zincblende BAs, Sb-on-B substitution (Sb_B), minimum-energy configuration at every charge state / r²SCAN (remark: not checked against measurements) / transition level above valence band (+1/0) 1.01 eV / pressure coefficient of the transition level's height above the valence band (+1/0) -3 meV/GPa / pressure coefficient of the transition level's depth below the conduction band (+1/0) -4 meV/GPa
clean 2×1 Si(001) with all top-layer sites occupied by antimony, reaction 2 Sb (top layer) → Sb2(g) + a dimer vacancy (desorption of a group V dimer) at the two atoms of one dimer (bare Sb and bare Sb), 2.36 nm² supercell / rev-vdW-DF2//r2SCAN+rVV10 (remark: not checked against measurements; for the first to leave a perfect terrace) / reaction energy (to the separated products) 4.28 eV
Si₂N₂O (space group No. 36), Al-Al pair (Al_Si–Al_Si), charge 0, C1 symmetry, local vibrational mode: the highest of 2, mainly a stretch of N-Al, in a phonon gap / r²SCAN / share of the mode's kinetic energy (on an N 1.85 Å from the defect's Al) 0.64 / share of the mode's kinetic energy (on the defect's Al) 0.11 / share of the mode's kinetic energy (on a nearby N) 0.04
w-InN, Br-on-N substitution (Br_N), Δμ_Br = -1.53 eV, Δμ_N = -0.2 eV, relative to the elemental phases / r2SCAN with HSE06 band edges + a hydrogenic model with r2SCAN's band mass (remark: an unsure finite-size correction; not converged with the cell's size; not checked against measurements) / formation energy with Fermi level at valence band top (charge +1) -0.10 eV / formation energy with Fermi level at valence band top (charge 0) 0.57 eV